Simulation summary

Compound; Space group; Functional; Cell volume per atom [Å3/atom]
CuRhS₂; P3m1, trigonal; r2SCAN; 16.2
Zr4FeNi; I422; r2SCAN; 18.7
DyCo₂B₂; I4/mmm, tetragonal; PBE; 11.8
CuZnP₂O₇; C2, monoclinic; r2SCAN; 10.8